HSE06-D3(BJ)//r²SCAN+rVV10 predicts that the reaction Hf(hfac)4* → Hf vacancy + Hf(hfac)4(g) at a top Hf atom (originally bonded to 6 F; already out on the surface, 6.3 Å from its lattice site) on F-covered monoclinic HfO$_2$($\bar{1}$11), 18.3 F atoms/nm² (surface: rebuilt, cell area: 1.31 nm²) (remark: not checked against measurements; crowded by its periodic images; the surface has many rebuilt forms, and lower ones may exist; the surface is metastable, as it has a lower form) has a desorption energy of the etch product of 2.19 eV.
rev-vdW-DF2//r²SCAN+rVV10 gives the reaction Sn(OH)2* + 2 F* → Sn vacancy + SnF2(OH)2(g) at a top Sn atom (originally bonded to 6 F) on SnF4(001) (1.65 nm² cell) (remark: not checked against measurements) a desorption energy of the etch product of 3.87 eV.
ωB97M-V//r²SCAN+rVV10 gives the reaction Ga(CO)2* + 3 F* → Ga vacancy + GaF3(CO)2(g) at a top Ga atom (originally bonded to 5 F) on GaF3(01-12) at its fivefold site (2.01 nm² cell) (remark: not checked against measurements; a state may be metastable) a desorption energy of the etch product of 2.93 eV.
ωB97M-V//r²SCAN+rVV10 gives the reaction Zr(tfac)* + 3 F* → ZrF3(tfac)(g) (tfac = trifluoroacetylacetonate) at the added Zr atom (originally bonded to 6 F) on β-ZrF$_4$(100) decorated with a single ZrF$_4$ unit (1.54 nm² slab cell) (remark: not checked against measurements) a desorption energy of the etch product of 2.66 eV.